Computed values

With r2SCAN meta-GGA, we obtain for VMn₂Co₃ (Cmmm, #65) an avg. Bader vol. (V) of 9.6 Å³, an avg. Bader vol. (Mn) of 11.1 Å³ and an avg. Bader vol. (Co) of 13.2 Å³.
With r2SCAN meta-GGA, we obtain for TaNb₆W₃ (P2₁/m, #11) an avg. Bader vol. (Ta) of 18.5 Å³, an avg. Bader vol. (Nb) of 15.7 Å³ and an avg. Bader vol. (W) of 20.0 Å³.
Calculations on MgPtAuIn (P4mm) with r2SCAN meta-GGA yield an avg. Bader vol. (Mg) of 5.4 Å³, an avg. Bader vol. (Pt) of 24.3 Å³, an avg. Bader vol. (Au) of 24.8 Å³ and an avg. Bader vol. (In) of 16.0 Å³.
With r2SCAN meta-GGA, we obtain for Ti2Rh5Ga (Pbam) an avg. Bader vol. (Ti) of 8.9 Å³, an avg. Bader vol. (Rh) of 16.4 Å³ and an avg. Bader vol. (Ga) of 11.6 Å³.